Simulation summary

| crystal | symmetry | case | theory | remark | result |
|---|---|---|---|---|---|
| Hf2Zr2WC5 | R3m | Na substituting for Hf (site 2 of 2), 1 in 6 | DFT-r2SCAN | - | density of states within about 0.4 eV of the Fermi level 0.324 states/eV per atom |
| tetragonal Na3SbS4 | P-421c | neutral H interstitial, 32-atom cell, from the pure elements | DFT-r2SCAN | - | formation energy 0.93 eV |
| RuIrCo3 | Imm2 | (010) surface, 7.1 Å film | DFT-HSE06 | doubtful | work function 4.41 eV |
| Ti2Co3Al3 | #99 | - | WC | - | density of states within about 0.4 eV of the Fermi level 0.642 states/eV per atom |